When monoclinic Ca2 Mo1 O5 [C2] is calculated with G0W0@r2SCAN, before the exciton, the one-shot GW bandgap before subtracting the exciton binding energy is 5.24 eV.

We ran r2SCAN on the orthorhombic Pd2 Te1(210) surface [Pnma] and found that its γ_surf is 0.49 J m-2.

We ran r2SCAN on orthorhombic Ga2 Ge1 O5 [Cmcm] and found that its self-trapped hole level depth is 2.13 eV and its self-trapping energy of the hole polaron is 0.74 eV.

We ran r2SCAN on a dilute Ge impurity in tetragonal Hf4 N5 Zr1 [I4/m] and found that its Ge solution enthalpy is 2.69 eV, its Ge dissolution enthalpy under solute-saturated conditions is 3.34 eV and its Ge impurity relaxation volume Ω_rel is 15.6 Å^3.

When monoclinic O5 Pb2 U1 [C2/c] is calculated with HSE06, the theoretical E_gap is 3.07 eV.

When monoclinic Ag1 Ca2 Zn3 [Cm] is calculated with r2SCAN, the density ρ is 5.02 g/cc, the E_hull (compound itself excluded from the hull) is 0 meV per atom, the E_coh is 2.22 eV per atom and the density of states at the Fermi level is 0.55 per eV per atom.

When tetragonal Mg1 O9 Sr2 Zr3 [P4/mmm] is calculated with r2SCAN+rVV10, the net magnetization is 0.00 μB/atom.

When the hexagonal Co1 Ga2 Zr6(10-10) surface [P-62m] is calculated with r2SCAN, the E_vac − EF is 3.74 eV.